Th2PtGe2 [P63/mmc] | r2SCAN | D_calc: 10.85 g/cm³ | decomposition energy (negative if stable): 27 meV atom⁻¹ | cohesive energy per atom: 6.11 eV atom⁻¹ | DOS at the Fermi level: 0.19 per eV per atom
Tc₃As₇ [Cmcm] | r2SCAN | D_calc: 7.99 g/cm³ | decomposition energy (negative if stable): 253 meV atom⁻¹ | cohesive energy per atom: 3.89 eV atom⁻¹ | DOS at the Fermi level: 0.56 per eV per atom
MgAuIn [F-43m] | r2SCAN | D_calc: 8.31 g/cm³ | decomposition energy (negative if stable): -38 meV atom⁻¹ | cohesive energy per atom: 2.97 eV atom⁻¹ | DOS at the Fermi level: 0.38 per eV per atom
LiAsF6 [Fm-3m] | r2SCAN | D_calc: 3.06 g/cm³ | decomposition energy (negative if stable): 15 meV atom⁻¹